DFT results

| compound | symmetry | case | functional | remark | result |
|---|---|---|---|---|---|
| α-GeTe | - | As substituting for Te, Δμi = 0 for all elements, relative to the elemental phases | rev-vdW-DF2 with HSE06 band edges | not checked against measurements | defect formation energy at mid-gap 0.12 eV; defect charge state q (EF at midgap) -1 e |
| HfSiO4 | I41/amd | P on Si's site, with the pure elements as reservoirs | rev-vdW-DF2 with HSE06 band edges | not checked against measurements | defect formation energy at mid-gap 2.05 eV; defect charge state q (EF at midgap) 1 e |
| beta-Si3N4 | - | Au substituting for Si, Δμi = 0 for all elements, relative to the elemental phases | HSE06 | not checked against measurements | defect formation energy at mid-gap 8.96 eV; defect charge state q (EF at midgap) -2 e; formation energy (charge +1, Fermi level at VBM) 10.73 eV; formation energy (charge 0, Fermi level at VBM) 11.11 eV; formation energy (charge -1, Fermi level at VBM) 12.35 eV; formation energy (charge -2, Fermi level at VBM) 14.72 eV |
| GeSi3 | P-4m2 | As substituting for Ge, chemically ordered alloy, elemental reservoirs (Δμi = 0 for all species) | HSE06 | not checked against measurements | defect formation energy at mid-gap 0.08 eV; defect charge state q (EF at midgap) 1 e; formation energy (charge +1, Fermi level at VBM) -0.38 eV; formation energy (charge 0, Fermi level at VBM) 0.43 eV |
| α-AlF3 | - | Zr substituting for Al, Δμi = 0 for all elements, relative to the elemental phases | HSE06 | a hybrid suits this metal reservoir poorly; not checked against measurements | defect formation energy at mid-gap -0.24 eV; defect charge state q (EF at midgap) 1 e; formation energy (charge +1, Fermi level at VBM) -5.51 eV; formation energy (charge 0, Fermi level at VBM) 1.99 eV; formation energy (charge -1, Fermi level at VBM) 11.43 eV; formation energy (charge -2, Fermi level at VBM) 21.96 eV |
| zinc-blende InAs | F-43m | Nb on In's site, with the pure elements as reservoirs | HSE06 | a hybrid suits this metal reservoir poorly; not checked against measurements | defect formation energy at mid-gap 1.14 eV; defect charge state q (EF at midgap) 1 e; formation energy (charge +2, Fermi level at VBM) 0.90 eV; formation energy (charge +1, Fermi level at VBM) 0.93 eV; formation energy (charge 0, Fermi level at VBM) 1.28 eV |
| cubic Y2O3 | Ia-3 | Sr substituting for Y, 8a site, 6-fold coordinated by O, average neighbour distance 2.28 Å, with elemental reservoirs | r2SCAN with HSE06 band edges | not checked against measurements | defect formation energy at mid-gap 3.06 eV; defect charge state q (EF at midgap) -1 e |
| GeAsSe | Pnna | Ru in an interstitial position, Δμi = 0 for all elements, relative to the elemental phases | r2SCAN+rVV10 with HSE06 band edges | a lower state may be missing; not checked against measurements | defect formation energy at mid-gap 1.90 eV; defect charge state q (EF at midgap) 0.00 e |
| zinc-blende InP | F-43m | Sr on In's site, with the pure elements as reservoirs | rev-vdW-DF2 with HSE06 band edges | not checked against measurements | defect formation energy at mid-gap 0.18 eV; defect charge state q (EF at midgap) -1 e |
| monoclinic HfO2 | P21/c | interstitial Si, with the pure elements as reservoirs | r2SCAN with HSE06 band edges | a lower state may be missing; an unsure finite-size correction; not checked against measurements | defect formation energy at mid-gap 1.40 eV; defect charge state q (EF at midgap) 4 e |
| 3C-SiC | - | Pt in an interstitial position, Δμi = 0 for all elements, relative to the elemental phases | r2SCAN with HSE06 band edges | a lower state may be missing; not checked against measurements | defect formation energy at mid-gap 8.47 eV; defect charge state q (EF at midgap) 1 e |
| diamond cubic Si | Fd-3m | interstitial O, with the pure elements as reservoirs | rev-vdW-DF2 with HSE06 band edges | a lower state may be missing; not checked against measurements | defect formation energy at mid-gap -2.59 eV; defect charge state q (EF at midgap) 0.00 e |
| molybdenite (MoS2) | P6_3/mmc | Ni in an interstitial position, Δμi = 0 for all elements, relative to the elemental phases | r2SCAN+rVV10 with HSE06 band edges | a lower state may be missing; not checked against measurements | defect formation energy at mid-gap 0.35 eV; defect charge state q (EF at midgap) 0.00 e |
| rhombohedral BaTiO3 | - | As in an interstitial position, under the most favourable growth conditions for the dopant, Δμ_As = 0 eV relative to the elemental phase | r2SCAN with HSE06 band edges | a lower state may be missing; not checked against measurements | defect formation energy at mid-gap 4.11 eV |
| ferroelectric LiTaO3 | - | Ge substituting for Li, Δμi = 0 for all elements, relative to the elemental phases | r2SCAN with HSE06 band edges | not checked against measurements | defect formation energy at mid-gap 1.05 eV; defect charge state q (EF at midgap) 3 e |
| Pb2ZrTiO6 | R3m | W substituting for Zr, Δμi = 0 for all elements, relative to the elemental phases | rev-vdW-DF2 with HSE06 band edges | not checked against measurements | defect formation energy at mid-gap 2.97 eV; defect charge state q (EF at midgap) 2 e |
| gamma-InSe | R3m | interstitial Mg, with the pure elements as reservoirs | r2SCAN+rVV10 with HSE06 band edges | a lower state may be missing; not checked against measurements | defect formation energy at mid-gap -0.67 eV; defect charge state q (EF at midgap) 2 e |
| HfZrO4 | Cmmm | Ga substituting for Hf, Δμi = 0 for all elements, relative to the elemental phases | HSE06 | a hybrid suits this metal reservoir poorly; not checked against measurements | defect formation energy at mid-gap 6.02 eV; defect charge state q (EF at midgap) -1 e; formation energy (charge -1, Fermi level at VBM) 8.68 eV; formation energy (charge -3, Fermi level at VBM) 19.12 eV |
| tungstenite (WS2) | P6_3/mmc | F substituting for S, Δμi = 0 for all elements, relative to the elemental phases | HSE06 | not checked against measurements | defect formation energy at mid-gap 0.06 eV; defect charge state q (EF at midgap) 0.00 e; formation energy (charge +1, Fermi level at VBM) -0.55 eV; formation energy (charge 0, Fermi level at VBM) 0.06 eV; formation energy (charge -1, Fermi level at VBM) 1.41 eV |
| CaF2 | Fm-3m | vanadium (V, which isn't a vacancy) on Ca's site, with the pure elements as reservoirs | r2SCAN with HSE06 band edges | not checked against measurements | defect formation energy at mid-gap 3.41 eV; defect charge state q (EF at midgap) 1 e |
| ZrO2 | P4_2/nmc | Gd substituting for Zr, Δμi = 0 for all elements, relative to the elemental phases | r2SCAN with HSE06 band edges | the guest's 4f shell is frozen; not checked against measurements | defect formation energy at mid-gap 0.99 eV; defect charge state q (EF at midgap) -1 e |
| AlSb | F-43m | Zn on Al's site, with the pure elements as reservoirs | HSE06 | not checked against measurements | defect formation energy at mid-gap 0.21 eV; defect charge state q (EF at midgap) -1 e; formation energy (charge 0, Fermi level at VBM) 0.89 eV; formation energy (charge -1, Fermi level at VBM) 1.09 eV |
| rutile GeO2 | P42/mnm | P on Ge's site, with the pure elements as reservoirs | HSE06 | not checked against measurements | defect formation energy at mid-gap -0.44 eV; defect charge state q (EF at midgap) 1 e; formation energy (charge +1, Fermi level at VBM) -2.34 eV |
| wurtzite InN | P63mc | Na on In's site, with the pure elements as reservoirs | HSE06 | an unsure finite-size correction; not checked against measurements | defect formation energy at mid-gap 3.92 eV; defect charge state q (EF at midgap) 0.00 e; formation energy (charge 0, Fermi level at VBM) 3.92 eV; formation energy (charge -1, Fermi level at VBM) 4.48 eV |